Simulation summary

With DFT-r2SCAN, we obtain for Zr2CoSi2 (C2/m, #12) (-0.8% uniaxial strain along [010]) (remark: without LO-TO splitting) a highest zone-center phonon frequency of 426 cm-1.

Calculations on W3Cr5 (P4/mmm) with DFT-HSE06 yield a volume of 13.0 Å³/atom.